DFT results

thallium iron selenide TlFeSe₂ in C2/m by DFT (r2SCAN) -> net magnetic moment μ 0.00 μB per atom
lithium calcium magnesium chloride Li₂CaMgCl₆ in C2/m by DFT (r2SCAN) -> net magnetic moment μ 0.00 μB per atom
K₂Ca₄USi₄O₁₆ in P-1 by DFT (r2SCAN) -> net magnetic moment μ 0.00 μB per atom
ThSe2 in Pnma by r2SCAN+rVV10 -> net magnetic moment μ 0.00 μB per atom
CaPbTi2O6 in Pc by r2SCAN+rVV10 -> net magnetic moment μ 0.00 μB per atom
ScAgBe₄ intermetallic in P-6m2 by DFT (r2SCAN) -> net magnetic moment μ 0.00 μB per atom
PbPtO3 in Pnma by DFT (r2SCAN) -> net magnetic moment μ 0.00 μB per atom
CsSbO(OH)₄ in I222 by hybrid DFT (HSE06) -> net magnetic moment μ 0.00 μB per atom
demicheleite-(Cl) (bismuth sulfochloride) in Pnma by optB86b-vdW -> net magnetic moment μ 0.00 μB per atom
cesium platinum telluride Cs₂PtTe₂ in Immm by r2SCAN+rVV10 -> net magnetic moment μ 0.00 μB per atom
Nb₄CuBe intermetallic in P4/mcc by DFT (r2SCAN) -> net magnetic moment μ 0.00 μB per atom
calcium praseodymium cobalt oxide CaPrCo₂O₆ in R32 by DFT (r2SCAN) (remark: 4f moments left out) -> net magnetic moment μ 0.50 μB per atom
MgPdPtSn₂ intermetallic in P3m1 by DFT (r2SCAN) -> net magnetic moment μ 0.00 μB per atom
NiCu₄Zn intermetallic in Cmmm by DFT (r2SCAN) -> net magnetic moment μ 0.00 μB per atom
LuWSe₂Br₃ in C2 by r2SCAN+rVV10 -> net magnetic moment μ 0.00 μB per atom
Nb₅B₈Cl₂ in Immm by r2SCAN+rVV10 -> net magnetic moment μ 0.00 μB per atom
Ce₃GeO₈ in I-42m by DFT (r2SCAN) -> net magnetic moment μ 0.00 μB per atom
CaMgAg4 in Cmmm by DFT (r2SCAN) -> net magnetic moment μ 0.00 μB per atom
cesium magnesium arsenide CsMgAs in P4/nmm by r2SCAN+rVV10 -> net magnetic moment μ 0.00 μB per atom
lead bismuth oxybromide in P4mm by DFT (r2SCAN) -> net magnetic moment μ 0.00 μB per atom
BaMg2Bi2 in P-3m1 by DFT (r2SCAN) -> net magnetic moment μ 0.00 μB per atom
La₂GeI₂ in P-3m1 by DFT (PBE) -> net magnetic moment μ 0.00 μB per atom
strontium magnesium phosphide Sr₂Mg₇P in P-3 by DFT (r2SCAN) -> net magnetic moment μ 0.00 μB per atom
YThAs2 in R-3m by DFT (r2SCAN) -> net magnetic moment μ 0.00 μB per atom
MoTeSe₂ in P-6m2 by r2SCAN+rVV10 -> net magnetic moment μ 0.00 μB per atom
ordered Ba₀.₅Sr₁.₅Pt in R3m by DFT (PBEsol) -> net magnetic moment μ 0.00 μB per atom
ZrAuGa in P-6m2 by DFT (r2SCAN) -> net magnetic moment μ 0.00 μB per atom
lithium trifluoroberyllate in R3c by r2SCAN+rVV10 -> net magnetic moment μ 0.00 μB per atom
YAuO3 in Pnma by DFT (r2SCAN) -> net magnetic moment μ 0.00 μB per atom
hafnium indium hydride Hf₃InH₂ in Ama2 by r2SCAN+rVV10 -> net magnetic moment μ 0.00 μB per atom
titanium niobium telluride TiNb₄Te₄ in I4/m by DFT (r2SCAN) -> net magnetic moment μ 0.00 μB per atom
TiNb2ON4 in Cmcm by DFT (r2SCAN) -> net magnetic moment μ 0.00 μB per atom